Gd1 Lu1 O8 P2 (I-4m2) by DFT-HSE06 => computed minimum direct band gap 7.87 eV
RbRu2(P2O7)2 (P-1) by DFT-r2SCAN => mean Bader effective charge Q$_{B}$ of Rb 0.90 e, mean Bader effective charge Q$_{B}$ of Ru 1.89 e, mean Bader effective charge Q$_{B}$ of P 3.88 e, mean Bader effective charge Q$_{B}$ of O -1.44 e
Ba3 Hf1 O9 Sc2 (P-3m1) by DFT-r2SCAN => normalized volume derivative of the magnetic moment, (V/M)(dM/dV) 0.32, bulk modulus (K) 138 GPa
O1 P2 Zr6 (C2/m) by DFT-r2SCAN => average Bader volume of Zr 17.5 Å³, average Bader volume of P 22.1 Å³, average Bader volume of O 10.8 Å³
Hf1 Si1 Y1 (P4/nmm) by DFT-r2SCAN => R(450 nm) 48 %, R(550 nm) 47 %, R(633 nm) 45 %, R(650 nm) 44 %
Ni1 Y2 Zn2 (C2/m) by DFT-r2SCAN => ε″ (interband, 0.5 eV) 83, ε″ (interband, 0.75 eV) 53, ε″ (interband, 1 eV) 37, ε″ (interband, 1.25 eV) 28, ε″ (interband, 1.5 eV) 22, ε″ (interband, 2 eV) 14
Ga3 V2 Zr3 (P6$_{3}$/mcm) by DFT-r2SCAN => computed E$_{g}$ 0.00 eV
La1 Ni1 Pd1 Sb2 (P4/nmm) by DFT-r2SCAN => V/N 21.8 Å^3/atom
Ba4HfN4 (P-1) by DFT-r2SCAN => stiffness matrix element C$_{24}$ 2.9 GPa, stiffness matrix element C$_{25}$ 14.8 GPa, stiffness matrix element C$_{26}$ 4.0 GPa, stiffness matrix element C$_{34}$ -9.8 GPa, stiffness matrix element C$_{35}$ -0.1 GPa, stiffness matrix element C$_{36}$ 10.5 GPa
Al1 Fe2 Zr2 (Immm) by DFT-r2SCAN => stiffness matrix element C$_{44}$ 39.5 GPa, stiffness matrix element C$_{55}$ 59.4 GPa, stiffness matrix element C$_{66}$ 77.1 GPa
La2 Mg1 Y6 (Pnnm) by DFT-r2SCAN => mean Bader effective charge Q$_{B}$ of La -0.47 e, mean Bader effective charge Q$_{B}$ of Y 0.33 e, mean Bader effective charge Q$_{B}$ of Mg -1.06 e
Ca6 F1 P3 (Cmc2$_{1}$) by r2SCAN+rVV10 => per-atom electron population of the occupied P(3p) states 4.9, centroid of the occupied P 3p PDOS (E$_{F}$ = 0) -2.94 eV, per-atom electron population of the occupied F(2p) states 5.8, centroid of the occupied F 2p PDOS (E$_{F}$ = 0) -8.34 eV
Cs2 H9 Re1 (P-62m) by DFT-r2SCAN => formation energy from the elements -0.33 eV/atom
Ce1 Li2 S4 Sb1 (Imma) by DFT-r2SCAN => conduction-band effective mass 0.79 m₀
Fe2 I8 Sr1 (C2/m) by r2SCAN+U+rVV10 shifted to the HSE06 gap => index of refraction along b at a wavelength of 589 nm 2.32, principal refractive index at 589 nm (axis inclined 28° to c) 2.44, refractive index n at 33° from [100] (λ = 589 nm) 2.74
Al1 Mg1 Mn1 S4 (Imma) by DFT-r2SCAN => magnetic moment 0.57 Bohr magnetons per atom
NiPd6Ga2 (Fmmm) by DFT-r2SCAN => V/N 14.2 Å^3/atom
Ba1 O5 Pd1 Tb2 (P4/mbm) by DFT-HSE06 (remark: 4f levels left out) => computed E$_{g}$ 3.93 eV
Na2(HPO3F)2·5H2O (C2/c) by r2SCAN+rVV10 => m* of holes at 17° from the c-axis 8.2 m₀, hole effective mass along [010] 25 m₀, hole effective mass at 17° from the a* axis 43 m₀
K4 P2 S8 Sr1 (Ibam) by r2SCAN+rVV10 => mean Bader effective charge Q$_{B}$ of K 0.84 e, mean Bader effective charge Q$_{B}$ of Sr 1.56 e, mean Bader effective charge Q$_{B}$ of P 1.64 e, mean Bader effective charge Q$_{B}$ of S -1.02 e
Au3 Ca2 (P4/mbm) by DFT-r2SCAN => free-carrier plasma frequency 4.57 eV, rms Fermi velocity ⟨v_F²⟩^(1/2) 7.63 ×10⁵ m/s, resistivity–mean free path product (ρλ) 19.2 ×10⁻¹⁶ Ω m², minimum plasma frequency 4.38 eV, maximum plasma energy ħω_p 4.93 eV, product of bulk resistivity and mean free path (ρ$_{0λ}$) along the optimal axis 16.9 ×10⁻¹⁶ Ω m²
F6 Ge1 Hf1 (Fm-3m) by DFT-r2SCAN => bandgap pressure coefficient α$_{P}$ -84.9 meV/GPa, computed volume deformation potential of the band gap a$_{V}$ 5.51 eV, computed hydrostatic deformation potential of the lowest direct gap (dE/d ln V) 5.51 eV, bulk modulus (K) 64.9 GPa
Ga16 Pt3 Y4 (P4/mmm) by DFT-r2SCAN => average Bader volume of Y 15.4 Å³, average Bader volume of Pt 23.4 Å³, average Bader volume of Ga 18.0 Å³
Cl5 K1 Na4 (R-3m) by DFT-HSE06 => computed E$_{g}$ 6.45 eV
La3YTi4O14 (R-3m) by DFT-r2SCAN => V/N 12.6 Å^3/atom
Cu1 S3 Zr1 (P2$_{1}$/m) by DFT-r2SCAN => energy above the convex hull 83 meV/atom, crystal binding energy relative to isolated atoms 4.80 eV/atom, mass per unit volume 4.73 g/cm^3
HfMo2O8 (P-3m1) by r2SCAN+rVV10 => in-plane (ab) hole effective mass 3.9 m₀, hole mass parallel to the c-axis 4.6 m₀
Li2 Se4 Sn1 Th1 (P2/m) by r2SCAN+rVV10 shifted to the HSE06 gap => refractive index at 589 nm nearly normal to the bc plane 3.03, index of refraction along b at a wavelength of 589 nm 3.35, principal refractive index at 589 nm (axis inclined 7° to c) 3.51
Nd3 O8 Se2 Ti3 (P2$_{1}$/m) by r2SCAN+U => per-atom electron population of the occupied Nd(5d) states 1.3, centroid of the occupied Nd 5d PDOS (E$_{VBM}$ = 0) -4.29 eV, per-atom electron population of the occupied Ti(3d) states 2.0, centroid of the occupied Ti 3d PDOS (E$_{VBM}$ = 0) -5.11 eV, per-atom electron population of the occupied O(2p) states 4.9, centroid of the occupied O 2p PDOS (E$_{VBM}$ = 0) -4.93 eV
C$_{16}$H$_{12}$CuN$_{4}$O$_{4}$ (C2/c) by DFT-HSE06 => computed minimum direct band gap 3.54 eV
Er3 Na4 Pr1 S8 (R-3m) by DFT-r2SCAN => formation energy from the elements -2.12 eV/atom
Rb3Sm2YO6 (C2/m) by DFT-r2SCAN => average Bader volume of Rb 23.6 Å³, average Bader volume of Sm 16.0 Å³, average Bader volume of Y 12.9 Å³, average Bader volume of O 16.3 Å³